[GGA-PBEsol] Ni3 Sn2 Zn2 [C2/m], (001) facet, 9.4 Å slab: surface energy = 1.3 J/m2
[r2SCAN+D3(BJ)] GeSi2N4 [P21/m], (010) surface, 7.4 Å film (remark: doubtful: it includes the strain energy of another functional's geometry): surface energy = 2.9 J/m2
[SCAN] rock-salt LiBr [Fm-3m], (001) surface, 10.8 Å film (remark: doubtful: it includes the strain energy of another functional's geometry): surface energy = 0.2 J/m2
[PET-OMAD-S (machine-learned potential)] Na1 Sb1 Te2 [P3m1], (11-20) facet, 15.6 Å slab (remark: doubtful: the cells may differ in a second way, such as a distortion that only some of them made, so their differences needn't come from the stated change): surface energy = 0.1 J/m2
[MACE-MPA-0 (machine-learned potential)] LaNbO4 [I41/a], (001) surface, 8.6 Å film: surface energy = 0.7 J/m2
[MACE-MPA-0 (machine-learned potential)] As1 Cd2 Cl1 [P3m1], (11-20) facet, 8.8 Å slab: surface energy = 0.0 J/m2
[CHGNet 0.3.0 (machine-learned potential)] lacunar spinel Mo4GaS8 [F-43m], (001) facet, 4.9 Å slab: surface energy = 0.2 J/m2
[GGA-PBEsol] Cu1 Sn4 [Ccce], (110) facet, 5.5 Å slab: surface energy = 0.5 J/m2
[PET-MAD-S 1.6+D3(BJ) (machine-learned potential)] Al4 As5 Ga1 [I-4], (100) facet, 13.5 Å slab: surface energy = 1.6 J/m2
[MACE-MPA-0 (machine-learned potential)] La1 Sc1 Te1 [P4/nmm], (100) facet, 8.9 Å slab: surface energy = 0.7 J/m2
[GGA-PBE] rock-salt PbS, (001) facet, 14.8 Å slab (remark: doubtful: it includes the strain energy of another functional's geometry): surface energy = 0.2 J/m2
[GGA-PBEsol] RbK5Cl6 [C2/m], (010) surface, 20.0 Å film: surface energy = 0.3 J/m2
[MEAM (force field)] Ni1 Pd1 [R-3m], (10-10) facet, 6.1 Å slab: surface energy = 1.5 J/m2
[GGA-PBE] SnPb2S3 [I4/mmm], (110) surface, 11.9 Å film: surface energy = 0.1 J/m2
[GGA-PBE] Co1 Ni1 Si4 [C2/m], (001) facet, 12.9 Å slab (remark: doubtful: it includes the strain energy of another functional's geometry): surface energy = 1.7 J/m2
[MACE-MPA-0 (machine-learned potential)] C1 O2 Ti2 [I-4m2], (100) facet, 8.2 Å slab: surface energy = 1.2 J/m2
[GGA-PBE] N4 Nb2 Ta1 Zr1 [P3m1], (11-20) facet, 7.5 Å slab (remark: doubtful: it includes the strain energy of another functional's geometry): surface energy = 2.5 J/m2
[SevenNet-0 (machine-learned potential)] Sr2MgWO6 [I4/m], (100) surface, 8.4 Å film: surface energy = 1.2 J/m2
[PET-OMat-S (machine-learned potential)] Al2 Cu1 [P-3m1], (10-10) facet, 14.7 Å slab: surface energy = 1.0 J/m2
[GGA-PBE] orthorhombic WP2, (010) facet, 22.3 Å slab (remark: doubtful: it includes the strain energy of another functional's geometry): surface energy = 1.4 J/m2
[PBE+D3(BJ)] K1 S2 Sb1 [C2/c], (001) facet, 14.8 Å slab (remark: doubtful: it includes the strain energy of another functional's geometry): surface energy = 0.3 J/m2
[RPBE] Hf1 O2 [P4_2/nmc], (100) facet, 5.3 Å slab (remark: doubtful: it includes the strain energy of another functional's geometry): surface energy = 1.4 J/m2
[GGA-PBEsol] rock-salt SrTe [Fm-3m], (110) facet, 4.7 Å slab: surface energy = 0.5 J/m2
[GGA-PBE] B2 Mo3 [P4/mbm], (100) facet, 6.0 Å slab: surface energy = 3.1 J/m2